First-principles data

Task: estimate the r²SCAN-D4/SMD//B3LYP-D4 result for the breaking of the boron–oxygen bond of B(OH)$_2$–OSi(OH)$_3$, a molecular model of borosilicate glass, by H$_3$PO$_4$ together with the H$_3$O⁺ ion in water (microsolvated by 3 additional H2O, c(preassociated etchant) = 1 mol/L, associative path) (remark: this method missed its lab check).
Answer: largest free energy barrier at 25 °C measured from the reactants or any preceding minimum 57.7 kJ mol⁻¹ and log₁₀(k$_{TST}$/s⁻¹) per bond (25 °C, [preassociated etchant] = 1 M) 2.7

Q: What does optB86b-vdW on r²SCAN geometries give for a Cr interstitial ($\mathrm{Cr_{i}}$) in TaSi$_2$ (tantalum disilicide) [No. 180] (remark: not checked against measurements)?
A: The Cr defect formation energy (reference: elemental bulk Cr) is 2.79 eV.

Q: What does PBEsol give for the band of the C-H stretch of CH3 bonded to C (the lower in wavenumber of 2 such; one mode per cell) at the reacting site after the step Pt(MeCp)Me3 → Pt(MeCp)Me2* + Me* on pristine Ir(111) (1.0 nm² supercell) (remark: such values missed their lab check in r2SCAN+rVV10; other bonds also changed, which the equation doesn't show; the product may have lower forms)?
A: The harmonic frequency is 2602 cm^-1.

Task: estimate the r²SCAN result for Ta substituting for Al at the Σ9 (221)[1-10] symmetric tilt grain boundary in CsCl-type NiAl (most stable site, one solute atom per 0.74 nm²).
Answer: shortest Ta–Ni interatomic distance involving the solute 2.48 Å, shortest Ta–Al interatomic distance involving the solute 2.72 Å, Bader charge of the tantalum solute 0.97 e and tantalum solute atomic volume from Voronoi analysis 13.5 Å^3